First-principles data

Task: estimate the DFT (r2SCAN) result for Mo2Cr3C2 (C2/m).
Answer: ΔE_f 0.05 eV per atom

Experimentally, Pu2O3 (phase not stated) has a formation enthalpy of -1656 kJ/mol, or -3.4327 eV/atom (298.15 K).
Q: What does DFT (r2SCAN) give for cubic Pu₂O₃ (No. 206)?
A: The ΔE_f is -3.44 eV per atom.

Task: estimate the r2SCAN+U result for CaMo(PO4)2 (C2/m).
Answer: ΔE_f -2.66 eV per atom

Q: What does DFT (r2SCAN) give for orthorhombic Ca₂YAgAu₂In₃ (No. 38)?
A: The ΔE_f is -0.69 eV per atom.

Q: What does DFT (r2SCAN) give for LaOsGe3 (I4mm)?
A: The ΔE_f is -0.56 eV per atom.

Q: What does DFT (r2SCAN) give for hexagonal La₂In (No. 187)?
A: The ΔE_f is -0.49 eV per atom.

Q: What does DFT (r2SCAN) give for InGa3Al (C2/m)?
A: The ΔE_f is 0.10 eV per atom.

Q: What does DFT (r2SCAN) give for Ca3NpN4 (I4/mmm)?
A: The ΔE_f is -1.42 eV per atom.

Q: What does DFT (r2SCAN) give for TlNbV2O8 (Pnma)?
A: The ΔE_f is -2.48 eV per atom.

Q: What does DFT (r2SCAN) give for tetragonal PuSn₂ (No. 141)?
A: The ΔE_f is -0.48 eV per atom.

Task: estimate the r2SCAN+U result for monoclinic Ag₂CuF₆ (No. 14).
Answer: ΔE_f -1.46 eV per atom

Q: What does r2SCAN+rVV10 give for tetragonal TlAg₂GaTe₄ (No. 82)?
A: The ΔE_f is -0.21 eV per atom.

Q: What does DFT (r2SCAN) give for tetragonal Mg₂Co₅PtB₂ (No. 127)?
A: The ΔE_f is -0.11 eV per atom.

Q: What does DFT (r2SCAN) give for orthorhombic UMoC₂ (No. 62)?
A: The ΔE_f is -0.38 eV per atom.

Task: estimate the DFT (r2SCAN) result for Zr4ZnInC2 (P-6m2).
Answer: ΔE_f -0.70 eV per atom

Task: estimate the DFT (r2SCAN) result for tetragonal Nb₈Pt (No. 139).
Answer: ΔE_f -0.21 eV per atom

Task: estimate the r2SCAN+U+rVV10 result for triclinic FeSb₂F₁₂ (No. 2).
Answer: ΔE_f -2.50 eV per atom

Q: What does DFT (r2SCAN) give for Ag2AuIn (F-43m)?
A: The ΔE_f is -0.11 eV per atom.

Task: estimate the r2SCAN+U result for cubic Sr₄Ti₃NbO₁₂ (No. 229).
Answer: ΔE_f -3.40 eV per atom

Q: What does DFT (r2SCAN) give for tetragonal ScRuZn₂ (No. 139)?
A: The ΔE_f is -0.44 eV per atom.

Q: What does DFT (r2SCAN) give for orthorhombic Sc₆Ir₅Sn (No. 71)?
A: The ΔE_f is -0.97 eV per atom.

Task: estimate the r2SCAN+rVV10 result for triclinic C₁₃H₁₀O₅ (No. 2).
Answer: ΔE_f -0.29 eV per atom

Task: estimate the DFT (r2SCAN) result for Nb3W2Mo4 (P-3m1).
Answer: ΔE_f -0.10 eV per atom

Q: What does DFT (r2SCAN) give for tetragonal FrRb₂Au₃ (No. 123)?
A: The ΔE_f is -0.30 eV per atom.

Task: estimate the DFT (r2SCAN) result for tetragonal CrPd₁₂Pt₃ (No. 123).
Answer: ΔE_f -0.05 eV per atom

Q: What does r2SCAN+rVV10 give for Y8SiTe3S3 (R-3m)?
A: The ΔE_f is -1.68 eV per atom.

Q: What does DFT (r2SCAN) give for monoclinic LaTm₃S₆ (No. 11)?
A: The ΔE_f is -2.46 eV per atom.

Task: estimate the DFT (r2SCAN) result for Ni6PdPt (P4/mmm).
Answer: ΔE_f -0.03 eV per atom

Q: What does DFT (r2SCAN) give for orthorhombic Sr₇Al₄Sn₉ (No. 42)?
A: The ΔE_f is -0.54 eV per atom.

Q: What does r2SCAN+U give for triclinic Tl₂ZnPu₃O₁₂ (No. 2)?
A: The ΔE_f is -2.02 eV per atom.

Q: What does r2SCAN+U give for monoclinic K₂AgUCl₈ (No. 10)?
A: The ΔE_f is -1.77 eV per atom.

Task: estimate the DFT (r2SCAN) result for orthorhombic Ba₂CaCrN₄ (No. 59).
Answer: ΔE_f -1.00 eV per atom